DFT results

[CuI(H2O)3] in aqueous solution (tetrahedral shape, 2S + 1 = 1) was studied in ωB97M-V/SMD//B3LYP-D4 with 12 explicit outer waters, where its total intrinsic atomic orbital charge on the outer waters equals 0.10 e.
Within DD-PBE0, an intact O2 molecule in the interstitial space of amorphous In–Ga–Zn oxide (In/Ga/Zn = 3/2/1) (Fermi level at the bottom of the conduction band, with O2 gas as the reference state) (remark: a learned potential made the glass; not checked against measurements, and a related check on crystals missed; without dispersion) is found to have a standard deviation over sites beside voids of the formation energy (charge 0) of 0.39 eV, a standard deviation over sites beside voids of the formation energy (charge -1) of 0.28 eV and a standard deviation over sites beside voids of the formation energy (charge -2) of 0.30 eV.
Within HSE06 on r2SCAN geometries, a Zn atom (bonded to 3 O; to 4 O without the defect; 3.20 Å from the defect) at interstitial H (charge -1; as a hydroxyl; nearest metals Ga at 2.7 Å, Zn at 2.7 Å, In at 2.9 Å, In at 2.9 Å and In at 3.1 Å) in amorphous In-Ga-Zn oxide (In:Ga:Zn = 2:2:1) (remark: such values missed their lab check; a learned potential made the glass; metals trap two of the electrons, and in HSE06 such forms are almost never as stable as charge +1) is found to have a quadrupole coupling C_Q of ⁶⁷Zn of 19.7 MHz.
Within HSE06 ΔSCF on r2SCAN+rVV10 geometries, a surface O atom (bonded to 3 Hf, and to In of the adsorbate; 2.5 Å below the adsorbate-free surface's top heavy atom) beside intact adsorbed InMe3 on amorphous HfO2 bearing 6.7 OH groups per square nanometer (adsorption density 0.84 nm⁻²) (remark: its lab check passed, but had no case like this; one small patch, and a learned potential made the glass) is found to have a core-level O 1s binding energy (from the vacuum level of the adsorbate-free surface, calibrated to one measured line) of 534.38 eV and a core-level O 1s binding-energy shift (relative to the substrate's own line) of 0.03 eV.
Within r2SCAN molecular dynamics, one impact of a neutral 5 eV F atom on p(2×2)-reconstructed clean Si(100) with buckled dimers (projectile launched perpendicular to the surface, aimed to miss top-layer silicon by 1.79 Å and silicon 1.4 Å deep by 0.84 Å, 0 K substrate, depths taken from the highest host atom, negative above it) (remark: the total energy wasn't well conserved; one trajectory, not a mean) is found to have a kinetic energy of the projectile (at 1.2 fs) of 6.00 eV, a kinetic energy of the projectile (at 9.1 fs) of 6.56 eV, a kinetic energy of the projectile (at 16.6 fs) of 7.55 eV, a kinetic energy of the projectile (at 23.6 fs) of 8.41 eV, a kinetic energy of the projectile (at 30.6 fs) of 6.39 eV and a kinetic energy of the projectile (at 32.9 fs) of 5.50 eV.
Si on Zr's site in a stack of orthorhombic Hf0.5Zr0.5O2 between W(001) electrodes with 6.0 more O per nm² (o-phase Hf0.5Zr0.5O2, distance to outer electrode plane 3.5 Å (interface 1), site CN = 7 (O), 7.5×10¹³ cm⁻²) was studied in r2SCAN (remark: one site in one model; the defect moves or rebonds away from this site; includes a wider rearrangement of the stack; not checked against measurements), where its formation energy at the electrode's Fermi level (against Si and hcp Zr) equals 3.89 eV.
An O atom (bonded to 3 In and 1 Zn; 2.85 Å from the defect) at an O vacancy (charge 0; the missing O was bonded to 3 In; nearest metals In at 1.4 Å, In at 2.1 Å, In at 2.4 Å, In at 3.3 Å and In at 3.3 Å) in amorphous InZnO_x (In/Zn = 2/1) was studied in r2SCAN (remark: such values missed their lab check; a learned potential made the glass), where its quadrupole coupling C_Q of ¹⁷O equals 2.28 MHz and its field-gradient asymmetry η equals 0.63.
Within PBE0-D3(BJ), the gas-phase reaction Sb(NMe2)3 → Sb(NMe2)2 + NMe2 (remark: not checked against measurements) is found to have a bond dissociation enthalpy at 298 K of 219.1 kJ/mol and a reaction entropy at 298 K and 1 bar of 205 J/(mol K).